crystal, case, functional, result
gaseous Mg(acac)2(PMe3), acac: acetylacetonato, PBE0-D3(BJ), shortest Mg-O bond length (center to ligand) 1.972 angstrom; maximum Mg-O distance between the central atom and its ligands 2.011 angstrom; Mg-L bond length (L bound through P) 2.681 angstrom; q_IAO of the central Mg 1.61 e; net atomic charge of the central magnesium atom by Bader partitioning 1.76 e
gaseous Mg(OEt)2⁺, "doublet, cation of: diethoxomagnesium", ωB97X-D3(BJ), shortest distance from the central magnesium atom to a ligand oxygen atom 1.721 angstrom; longest center-to-ligand Mg–O distance 1.955 angstrom; θ(O–Mg–O) 172 deg